First-principles data

OZn, pair made of zinc-site silver and zinc-site silicon (AgZn–SiZn), charge +2, spin 1/2, about C1 symmetry, nucleus: O with 3 Zn at 1.93 to 2.02 Å and 1 Ag at 2.09 Å, 2.09 Å from the atom with the most spin | PBEsol on HSE06 geometries | isotropic ¹⁷O hyperfine coupling a: -7.95 MHz | axial ¹⁷O hyperfine coupling b (A∥ = a + 2b): -17.5 MHz | quadrupole coupling eQVzz/h of ¹⁷O: -1.26 MHz | net spin on the atom (in its Voronoi cell): 0.109 electrons
amorphous Ga-Zn-O with Ga:Zn = 1:2, Zn atom (bonded to 4 O; 3.60 Å from the defect) at interstitial H (charge +1; as a hydroxyl; nearest metals Ga at 2.2 Å, Ga at 2.4 Å, Zn at 2.5 Å, Zn at 2.7 Å and Zn at 2.9 Å) | HSE06 on r²SCAN geometries (remark: such values missed their lab check; a learned potential made the glass) | quadrupole coupling C_Q of ⁶⁷Zn: 27.3 MHz
interstitial hydrogen in amorphous indium germanium oxide (In:Ge = 5:1), mean across samples | HSE (remark: a learned potential made the glass; the activation energy is too high, to judge by measurements on In-Ga-Zn oxides) | long-range migration barrier from the deepest site (charge +1): 1.19 eV
initially adsorbate-free Mo(110) slab with H added at an areal density of 10.7 nm⁻², recoil ejection of Mo from the surface, out-of-plane outward kick to Mo, recoil energy 8.651 eV, surface bonds 10 Mo-Mo and 3 Mo-H, 1.06 Å below the highest atom, 0.84 nm² cell, T 0 K, one MD run | r²SCAN molecular dynamics | magnetic moment within the Mo's atomic spheres (at 13.95 fs): 0.00 μB | magnetic moment within the Mo's atomic spheres (at 27.15 fs): 2.09 μB | magnetic moment within the Mo's atomic spheres (at 42.55 fs): 2.74 μB | magnetic moment within the Mo's atomic spheres (at 57.95 fs): 3.44 μB | magnetic moment within the Mo's atomic spheres (at 77.75 fs): 3.92 μB | magnetic moment within the Mo's atomic spheres (at 104.15 fs): 4.28 μB
H-covered Ge(001)-2×1, neutral S atom on Ge's site, 1.28 nm² cell | rev-vdW-DF2//r²SCAN+rVV10 (remark: r2SCAN+rVV10 missed its lab check) | segregation energy from the ninth atomic layer to the second atomic layer (negative if favourable): -0.34 eV | segregation energy from the ninth atomic layer to the fourth atomic layer (between the dimer rows) (negative if favourable): -0.10 eV | segregation energy from the ninth atomic layer to the fourth atomic layer (under a dimer row) (negative if favourable): 0.07 eV | segregation energy from the ninth atomic layer to the sixth atomic layer (negative if favourable): 0.02 eV | segregation energy from the ninth atomic layer to the top atomic layer, with that site's H gone to the gas as ½ H2 (negative if favourable): -1.17 eV
amorphous In-Zn-O with In:Zn = 1:5, O atom (neighbours Zn at 1.89 Å (which has 4 O), Zn at 1.94 Å (4 O), Zn at 1.96 Å (3 O), Zn at 2.04 Å (5 O); 2.79 Å from the defect) at interstitial H (charge -1; as H on metal; nearest metals Zn at 1.7 Å, Zn at 1.7 Å, Zn at 2.9 Å, Zn at 3.1 Å and Zn at 3.2 Å) | LAK on r²SCAN geometries (remark: such values missed their lab check; a learned potential made the glass; usually not the lowest form at this charge) | quadrupole coupling C_Q of ¹⁷O: 2.42 MHz | field-gradient asymmetry η: 0.70
amorphous In-Ga-Zn oxide (In:Ga:Zn = 1:4:1), O atom (bonded to 1 In and 2 Ga; 3.98 Å from the defect) at interstitial H (charge -1; as H on metal; nearest metals Ga at 1.8 Å, In at 1.9 Å, Ga at 2.2 Å, Ga at 3.2 Å and Ga at 3.3 Å) | HSE06 on r²SCAN geometries (remark: such values missed their lab check; a learned potential made the glass; usually not the lowest form at this charge; includes a lasting rearrangement of the glass) | quadrupole coupling C_Q of ¹⁷O: 5.53 MHz
theta-Al₂O₃, pair made of oxygen-site nitrogen and the hydrogen interstitial (N_O–Hᵢ), charge 0, at a 3-fold site of O, Cs symmetry, atom: the defect's N, with 1 H and 3 Al as neighbours | r²SCAN | single-atom (Einstein) wavenumber (stiffest axis, with all other atoms held): 994 cm-1 | single-atom (Einstein) wavenumber (middle axis, with all other atoms held): 784 cm-1 | single-atom (Einstein) wavenumber (softest axis, with all other atoms held): 594 cm-1
amorphous Ga-Zn oxide (Ga:Zn = 1:1), Zn atom (neighbours O at 1.94, 1.98, 2.13 and 2.14 Å; nearest metal Zn at 2.65 Å; 5.09 Å from the defect) at an O vacancy holding one H (charge 0; as H on metal; the missing O was bonded to 2 Ga and 1 Zn; nearest metals Ga at 1.9 Å, Ga at 2.0 Å, Zn at 3.4 Å, Ga at 3.7 Å and Ga at 3.7 Å) | r²SCAN (remark: not checked against measurements; a learned potential made the glass; the isotropic part lacks core polarization; this form is never the stable one in HSE06) | isotropic ⁶⁷Zn hyperfine coupling: 108 MHz | principal ⁶⁷Zn hyperfine value (smallest in size): 100 MHz | principal ⁶⁷Zn hyperfine value (middle in size): 103 MHz | principal ⁶⁷Zn hyperfine value (largest in size): 122 MHz
SiH₃SiH₂ adsorbate on Ni/Si-terminated NiSi(111) with a preadsorbed iPr-dad density of 0.6 nm⁻², 1.54 nm² cell, iPr-dad: 1,4-diisopropyl-1,4-diazabutadiene | RPBE//rev-vdW-DF2 (remark: the same calculation in rev-vdW-DF2 missed its lab check on clean surfaces) | formation energy (against SiH4(g) and H2(g)): -0.34 eV
product complex of the gas-phase silylation MoH2Cp2 + Si2Cl6 → MoH(SiCl3)Cp2 + SiHCl3, spin singlet | PBE0-D3(BJ)//ωB97X-D3(BJ) (remark: not checked against measurements) | enthalpy at 298 K relative to the separated reactants: -108.8 kJ/mol
baddeleyite (O₂Zr), pair made of zirconium-site hafnium and a vacant oxygen site (HfZr–VO), charge +2, on the O site with 3 Zr at 2.05 to 2.16 Å, atom: Hf with 6 O at 2.02 to 2.14 Å, part of the defect | r²SCAN ΔSCF (remark: such values missed their lab check, which had only other elements; the frozen core may make Hf's shifts 10 to 20% too large) | core-level Hf 4f binding-energy shift (relative to Hf on Zr's site at charge 0): 0.47 eV | initial-state part of the Hf 4f shift (relative to Hf on Zr's site at charge 0): 0.44 eV | final-state (screening) part of the Hf 4f shift (relative to Hf on Zr's site at charge 0): 0.03 eV
orthorhombic Au₃Hf (Pmmn), a < b setting | RPBE (remark: not checked against measurements) | ballistic conductance per area (across the (001) plane): 0.368 ×10¹⁵ S/m² | ballistic conductance per area (across the (100) plane): 0.479 ×10¹⁵ S/m² | ballistic conductance per area (across the (010) plane): 0.679 ×10¹⁵ S/m² | ballistic conductance per area (across the (110) plane): 0.541 ×10¹⁵ S/m² | ballistic conductance per area (across the (101) plane): 0.452 ×10¹⁵ S/m² | ballistic conductance per area (across the (011) plane): 0.538 ×10¹⁵ S/m²
amorphous indium gallium zinc oxide with an atomic ratio of In:Ga:Zn = 4:1:1, Zn atom (bonded to 5 O; 2.89 Å from the defect) at interstitial H (charge -1; as a hydroxyl; nearest metals Zn at 2.3 Å, In at 2.6 Å, In at 2.6 Å, Zn at 2.9 Å and In at 3.0 Å) | LAK on r²SCAN geometries (remark: such values missed their lab check; a learned potential made the glass; it may ionize in a larger cell; metals trap two of the electrons, and in HSE06 such forms are almost never as stable as charge +1) | quadrupole coupling C_Q of ⁶⁷Zn: 12.1 MHz
cubic MgSe₈Zn₇ (F4̄3m), zinc-site carbon (CZn), ordered alloy, 24g site, 4 Se neighbours at a mean 2.46 Å | HSE | distance from the C atom to its nearest neighbour, Se (charge +2): 2.03 Å | displacement of the C atom from the lattice site (charge +2): 0.01 Å | distance from the C atom to its nearest neighbour, Se (charge +1): 1.94 Å | displacement of the C atom from the lattice site (charge +1): 0.57 Å | distance from the C atom to its nearest neighbour, Se (charge 0): 2.21 Å | displacement of the C atom from the lattice site (charge 0): 0.06 Å
gaseous V(NH2NH)Cl3 | ωB97X-D3(BJ) | dipole moment: 5.94 D